We ran r2SCAN+rVV10 on Bi5LaSb2S12 (P21/m) and found that its net magnetic moment is 0.00 μB/atom.